First-principles data

Compound, System, Method, Remark, Result
"AbbA BccB In2SeTe homobilayer of GaSe-type layers, sequence Te-In-In-Se / Se-In-In-Te from the bottom up", "sites labeled bottom to top, uppercase for anions and lowercase for cations", HSE06-D3(BJ) on r2SCAN+rVV10 geometries, not checked against measurements, potential step (top vacuum minus bottom vacuum) 27.6 mV
vdW bilayer of GaS with zero twist angle and AbbA BccB stacking, "anion sites in capitals, lowest plane first, at a biaxial strain of +4%", HSE06-D3(BJ) on r2SCAN+rVV10 geometries, not checked against measurements, potential step (top vacuum minus bottom vacuum) 8.4 mV
a parallel bilayer of CdI2-type ZnBr2 on GaSe in AbbA CaB stacking, "sites lettered from the bottom, anions in capitals, strained to a common lattice", rev-vdW-DF2, not checked against measurements, potential step (top vacuum minus bottom vacuum) 95.3 mV; rigid-layer shear mode frequency 13.1 cm^-1; LB mode frequency (rigid-layer approximation) 26.2 cm^-1
bilayer of GaSe-type Ga2SSe (Se-Ga-Ga-S from the bottom) on PtSe2 midway between AbC AccA and AbC BaaB stacking, "sites labeled bottom to top, uppercase for anions and lowercase for cations, strained to the same lattice parameter", optB86b-vdW, not checked against measurements, potential step (top vacuum minus bottom vacuum) -101.8 mV
"WSSe/WSSe bilayer (AbA BcB, bottom layer Se-W-S, top layer S-W-Se, both read upward)", "vertical pressure Pz = 4 GPa, site labels in bottom-up order, uppercase anions", HSE06-D3(BJ) on r2SCAN+rVV10 geometries, not checked against measurements, potential step (top vacuum minus bottom vacuum) -112.1 mV
a bilayer of GaSe-type GaInS2 (S-In-Ga-S from the bottom) on ZrS2 in AbC CbbC stacking, "sites lettered from the bottom, anions in capitals, strained to a common lattice", HSE06-D3(BJ) on r2SCAN+rVV10 geometries, not checked against measurements, potential step (top vacuum minus bottom vacuum) 495.1 mV
bilayer of α-In2Se3-type Al2Se3 (fourfold side down) midway between AbBcA BcCaB and AbBcA CaAbC stacking, "sites labeled bottom to top, uppercase for anions and lowercase for cations", optB86b-vdW, "not checked against measurements; rough, as the gap is nearly or fully closed", potential step (top vacuum minus bottom vacuum) -3320.4 mV
parallel bilayer of GaSe-type AlSe on PtSe2 in AbC CaaC stacking, "sites labeled bottom to top, uppercase for anions and lowercase for cations, strained to the same lattice parameter", optB86b-vdW, not checked against measurements, potential step (top vacuum minus bottom vacuum) 114.8 mV
a bilayer of GaSe-type Ga2SeTe (Se-Ga-Ga-Te from the bottom) on ZrSe2 in AbC BaaB stacking, "sites lettered from the bottom, anions in capitals, strained to a common lattice", optB86b-vdW, "not checked against measurements; rough, as the gap is nearly or fully closed", potential step (top vacuum minus bottom vacuum) 376.5 mV; rigid-layer shear mode frequency 11.9 cm^-1; LB mode frequency (rigid-layer approximation) 26.8 cm^-1
"SnSSe/PtSe2 heterobilayer (top/bottom) in AbC/BaC stacking, upper layer S-Sn-Se bottom to top", "sites labeled bottom to top, uppercase for anions and lowercase for cations, strained to the same lattice parameter", rev-vdW-DF2, not checked against measurements, potential step (top vacuum minus bottom vacuum) 180.8 mV; rigid-layer shear mode frequency 16.8 cm^-1; LB mode frequency (rigid-layer approximation) 28.5 cm^-1
a bilayer of MoSiGeN4 (N-Ge-N-Mo-N-Si-N from the bottom) on MoSi2N4 midway between AbBcBbA BcCaCcB and AbBcBbA CaAbAaC stacking, "sites lettered from the bottom, anions in capitals, strained to a common lattice", HSE06-D3(BJ) on r2SCAN+rVV10 geometries, not checked against measurements, potential step (top vacuum minus bottom vacuum) 600.4 mV
AP-stacked heterobilayer of GaSe-structured AlSe over HfSe2 with the AbC BaaB stacking sequence, "sites labeled bottom to top, uppercase for anions and lowercase for cations, strained to the same lattice parameter", HSE06-D3(BJ) on r2SCAN+rVV10 geometries, not checked against measurements, potential step (top vacuum minus bottom vacuum) -12.0 mV
PtSSe (Se-Pt-S from the bottom) on HfS2 bilayer in AbC CbA stacking, "sites labeled bottom to top, uppercase for anions and lowercase for cations, strained to the same lattice parameter", HSE06-D3(BJ) on r2SCAN+rVV10 geometries, not checked against measurements, potential step (top vacuum minus bottom vacuum) -687.3 mV
"PtSSe(Se-Pt-S)/PtS2, halfway between AbC AcB and AbC BaC, PtSSe on top and its atoms listed from the bottom", "sites labeled bottom to top, uppercase for anions and lowercase for cations, strained to the same lattice parameter", rev-vdW-DF2, not checked against measurements, potential step (top vacuum minus bottom vacuum) -522.1 mV